Calculated properties

tetragonal MgLa2O4 [I4/mmm, #139] by r2SCAN => average volume per atom 14 Å^3/atom
MoTe2, two-dimensional (2D) nanosheet by LDA => average nearest-neighbor distance ⟨dNN⟩ 2.694 Å, vertical height h between the lowest and highest atoms 3.600 Å, a-axis lattice constant 3.472 Å, ⟨d⟩ from the Mo site to its 6 NNs 2.694 Å